Q: What does HSE06 give for Ag3Ge5P6 (I-43m, no. 217) (carriers: electrons)?
A: The smallest HSE06 direct gap between the first and second conduction bands near the band edge (up to 5 eV) is 0.36 eV.

Task: estimate the r2SCAN result for BaBiRb (P-62m, no. 189).
Answer: r2SCAN electronic dielectric constant 8.05

Task: estimate the r2SCAN result for Cu4S5Si (I-4, no. 82).
Answer: mean atomic volume 17.4 Å³ per atom

Q: What does r2SCAN give for IrNTc2 (P-6m2, no. 187)?
A: The elastic shear modulus is 168 GPa and the Young modulus is 437 GPa.

Q: What does r2SCAN+rVV10 give for Ge2K2O3 (R-3m, no. 166)?
A: The calculated minimum direct energy gap is 1.49 eV.

Task: estimate the HSE06 result for Ag3As6Ge5 (I-43m, no. 217).
Answer: magnetization M 0.00 μB/atom

Q: What does r2SCAN give for BiK2O6V (P212121, no. 19)?
A: The mean atomic volume is 16.9 Å³ per atom.

Task: estimate the r2SCAN+DMFT at 600 K with no U on the anions result for NiO3V (P-1, no. 2) (double counting: following, bands: r2scan, kelvin: 600, wavelength: 633) (remark: as a metal, which may be false).
Answer: energy gap of the paramagnetic phase in the DMFT optical-response calculation 0.0 eV, reflectance at a wavelength of 633 nm from dynamical mean-field theory 20 %, DMFT-calculated linear absorption coefficient for 633 nm light 9.2 per μm, DMFT optical spectral weight below 0.5 eV relative to band theory 24 %, solar absorptivity of the planar metal surface from dynamical mean-field theory 79 % and daylight transmittance of a 10 nm film of the metal from dynamical mean-field theory 66 %